Within DFT-PBEsol, the band of the Si-H stretch of SiH bonded to Ge and two Si (one mode per cell) at the reacting site after the step GeH3* → GeH* + H2(g) (at two bonded surface atoms (Ge-GeH3 and Ge-H)) on otherwise H-covered Si(110) (1.3 nm² cell) (remark: the product may have lower forms) is found to have an average bond length for the stretching mode of 1.504 angstrom.
The band of the Si-O stretch of OH bonded to Si (the lower in wavenumber of 2 such; one mode per cell) at the reacting site after the step O-SiH2I* + H2O → O-SiH2(OH)* + HI (earlier: SiH2I2 binds at O-H and loses I as HI) on hydroxylated (101) face of α-cristobalite SiO2 with 4.9 OH nm⁻² present as single silanols (1.6 nm² cell) was studied in DFT-PBEsol (remark: the product may have lower forms), where its average bond length for the stretching mode equals 1.657 angstrom.